First-principles data

alpha-NaFeO2-type SrHfN2, Mn_{Hf} | HSE06 | (−/0) acceptor level above the valence band: 0.72 eV | (−/0) acceptor level below the conduction band: 0.47 eV
Al4B6O15 [No. 146], B_{i} | HSE06 (remark: further charges may be stable) | (2−/−) double acceptor level above the valence band: 7.00 eV | (2−/−) double acceptor level below the conduction band: 0.76 eV | (3−/2−) triple acceptor level above the valence band: 7.22 eV | (3−/2−) triple acceptor level below the conduction band: 0.54 eV
monoclinic ZrO2 [P21/c], Ti on Zr's site next to a vacancy of O | HSE06 | (2+/3+) triple donor level above the valence band: 0.27 eV
α-Y2TiO5, Ti_{i} | HSE06 (remark: further charges may be stable) | (0/+) donor level above the valence band: 4.38 eV | (0/+) donor level below the conduction band: 0.81 eV
Sc11Nb3O24 [No. 1], Nb_{Sc}, position 1a, x/a = 0.18, y/b = 0.36, z/c = 0.88 | DD-RSH-CAM (remark: further charges may be stable) | (0/+) donor level above the valence band: 4.41 eV | (0/+) donor level below the conduction band: 1.40 eV
TlLuTe2 [No. 166], Zr_{Lu} | HSE06 | (0/+) donor level above the valence band: 0.23 eV | (0/+) donor level below the conduction band: 0.73 eV | (−/0) acceptor level above the valence band: 0.74 eV | (−/0) acceptor level below the conduction band: 0.22 eV
RhSbS3 [Pnma], Co on Rh's site | HSE06 | (−/0) acceptor level above the valence band: 0.74 eV | (−/0) acceptor level below the conduction band: 0.50 eV
Hf3O3N2 [No. 8], N_{O}, position 2a, x/a = 0.17, y/b = 0, z/c = 0.87 | r2SCAN with HSE06 band edges (remark: further charges may be stable) | (−/0) acceptor level above the valence band: 0.49 eV | (−/0) acceptor level below the conduction band: 3.94 eV
CaB4S7 [Pmn21], interstitial B | HSE06 (remark: further charges may be stable) | (3−/−) transition level above the valence band: 3.10 eV | (3−/−) transition level below the conduction band: 0.68 eV
LiNbO2 [P63/mmc], F on O's site | r2SCAN with HSE06 band edges (remark: further charges may be stable) | (0/+) donor level above the valence band: 1.45 eV | (0/+) donor level below the conduction band: 0.95 eV | (−/0) acceptor level below the conduction band: 0.76 eV
monoclinic RbTaO3, Hf_{Ta}, Wyckoff site 4h, x = 0, y = 0.19, z = 0.5 | r2SCAN with HSE06 band edges | (−/0) acceptor level above the valence band: 1.17 eV | (−/0) acceptor level below the conduction band: 3.96 eV
Ca2MgO3 [P-3m1], Co on Mg's site | r2SCAN with HSE06 band edges | (2+/3+) triple donor level above the valence band: 0.01 eV | (2+/3+) triple donor level below the conduction band: 5.72 eV
Al4SnO7 [Pmn21], V on Al's site, site 4b at 0.24 0.67 0.01 | r2SCAN with HSE06 band edges | (+/2+) double donor level above the valence band: 1.08 eV | (+/2+) double donor level below the conduction band: 3.59 eV | (0/+) donor level above the valence band: 1.95 eV | (0/+) donor level below the conduction band: 2.72 eV | (−/0) acceptor level above the valence band: 4.33 eV | (−/0) acceptor level below the conduction band: 0.34 eV
Na2Ta4O11 [R-3c], W on Ta's site, site 6b at 0 0 0 | HSE06 | (3−/2−) triple acceptor level above the valence band: 4.70 eV | (3−/2−) triple acceptor level below the conduction band: 0.31 eV
amorphous La2O3, interstitial Ni, mean over sites | HSE06 (remark: this method failed its lab check; a learned potential made the glass; the carrier often lies away from the defect) | (3+/4+) transition level above the valence band: 1.09 eV | (3+/4+) transition level below the conduction band: 3.68 eV | (2+/4+) transition level above the valence band: 1.05 eV | (2+/4+) transition level below the conduction band: 3.72 eV
sinoite (Si2N2O), O_{N}-C_{N} pair | HSE06 (remark: C_N–O_N(0) is lower with its parts further apart) | (0/+) donor level above the valence band: 1.83 eV | (0/+) donor level below the conduction band: 4.76 eV | (2−/0) transition level above the valence band: 5.18 eV | (2−/0) transition level below the conduction band: 1.41 eV
Cu2ZnGeTe4 [No. 82], Ge_{Zn} | HSE06 (remark: further charges may be stable) | (+/2+) double donor level above the valence band: 0.18 eV | (+/2+) double donor level below the conduction band: 0.37 eV | (0/+) donor level above the valence band: 0.46 eV | (0/+) donor level below the conduction band: 0.09 eV
diamond-cubic Ge [Fd-3m], Ga on Ge's site next to In on Ge's site | r2SCAN | (−/0) acceptor level above the valence band: 0.05 eV | (2−/−) double acceptor level above the valence band: 0.25 eV
Al2BiSb [No. 122], V_{Bi} | DD-RSH-CAM | (−/+) transition level above the valence band: 0.55 eV | (−/+) transition level below the conduction band: 0.80 eV | (2−/−) double acceptor level above the valence band: 0.77 eV | (2−/−) double acceptor level below the conduction band: 0.58 eV | (3−/2−) triple acceptor level above the valence band: 0.82 eV | (3−/2−) triple acceptor level below the conduction band: 0.52 eV
In3PO4 [No. 173], S_{O}, 2b position, fractional coordinates 1/3, 2/3, 0.19 | HSE06 (remark: further charges may be stable) | (2−/0) transition level above the valence band: 1.09 eV | (2−/0) transition level below the conduction band: 0.09 eV
SrGa2O4 [No. 14], O_{i} | r2SCAN with HSE06 band edges (remark: further charges may be stable) | (2−/0) transition level above the valence band: 3.09 eV | (2−/0) transition level below the conduction band: 1.84 eV
Cu2MgSiTe3S [No. 8], F_{Te}, 4b (0.13, 0.24, 0.74) | DD-RSH-CAM | (−/+) transition level above the valence band: 1.12 eV | (−/+) transition level below the conduction band: 0.85 eV
ordered Ga0.5Al0.5N [No. 26], Al_{i} | r2SCAN with HSE06 band edges | (+/3+) transition level above the valence band: 2.56 eV | (+/3+) transition level below the conduction band: 1.81 eV
antimonselite (Sb2Se3), Sb_{i} | HSE06 (remark: further charges may be stable; The perfect crystal gains by a distortion that a defect or a carrier set off in another calculation, so it is probably unstable at 0 K, and these numbers are for the undistorted form) | (+/3+) transition level above the valence band: 0.04 eV | (+/3+) transition level below the conduction band: 0.84 eV | (0/+) donor level above the valence band: 0.86 eV | (0/+) donor level below the conduction band: 0.03 eV | (−/0) acceptor level above the valence band: 0.86 eV | (−/0) acceptor level below the conduction band: 0.02 eV
CaGa2Se4 [I422], Ca on Ga's site | r2SCAN+rVV10 with HSE06 band edges | (−/0) acceptor level above the valence band: 1.25 eV | (−/0) acceptor level below the conduction band: 1.37 eV
Sc2TeS2 [No. 71], Sc_{i} | HSE06 (remark: further charges may be stable) | (2+/3+) triple donor level above the valence band: 0.86 eV | (2+/3+) triple donor level below the conduction band: 0.66 eV
petedunnite (CaZnSi2O6) [No. 15], V_{Zn} | HSE06 (remark: further charges may be stable) | (0/2+) transition level above the valence band: 0.83 eV | (0/2+) transition level below the conduction band: 5.34 eV
GeAsSe [C2/m], P on Se's site | HSE06 | (−/0) acceptor level above the valence band: 0.86 eV | (−/0) acceptor level below the conduction band: 0.22 eV
Cs2Ni3S4 [No. 194], Li_{i} | HSE06 (remark: further charges may be stable) | (0/+) donor level above the valence band: 1.68 eV | (0/+) donor level below the conduction band: 0.70 eV
Y3Au3Bi4 [I-43d], O on Bi's site | HSE06 | (2−/−) double acceptor level above the valence band: 0.58 eV | (2−/−) double acceptor level below the conduction band: 0.17 eV | (3−/2−) triple acceptor level above the valence band: 0.66 eV | (3−/2−) triple acceptor level below the conduction band: 0.09 eV
half-Heusler ScAuSn, N_{Sn} | HSE06 | (−/0) acceptor level above the valence band: 0.03 eV | (−/0) acceptor level below the conduction band: 0.28 eV
CsTaB2O6 [Pmn21], interstitial B | r2SCAN with HSE06 band edges (remark: further charges may be stable) | (2+/3+) triple donor level above the valence band: 3.51 eV | (2+/3+) triple donor level below the conduction band: 1.43 eV | (+/2+) double donor level above the valence band: 3.70 eV | (+/2+) double donor level below the conduction band: 1.24 eV